PBE0-D3(BJ)//ωB97X-D3(BJ) run on gas-phase dissociative ionization e⁻ + GaMe3(NMe3) → GaMe2(NMe3)⁺ + CH3 + 2 e⁻ (remark: not checked against measurements) finished: thermochemical threshold energy at 0 K = 7.94 eV
B2GP-PLYP-D3(BJ)//ωB97X-D3(BJ) run on the gas-phase ion-pair formation e⁻ + TaCl4(SMe) → TaCl3(SMe)⁺ + Cl⁻ + e⁻ (remark: not checked against measurements) finished: thermochemical threshold energy at 0 K = 7.02 eV
r²SCAN-D4//ωB97X-D3(BJ) run on gas-phase DEA reaction IrHF + e⁻ → IrH + F⁻ (remark: not checked against measurements; a ground state's spin is unsure) finished: thermochemical threshold energy at 0 K = 0.78 eV
B2GP-PLYP-D3(BJ)//ωB97X-D3(BJ) run on the gas-phase dissociative electron attachment e⁻ + MgF(NH2) → Mg(NH2) + F⁻ (remark: not checked against measurements) finished: thermochemical threshold energy at 0 K = 2.68 eV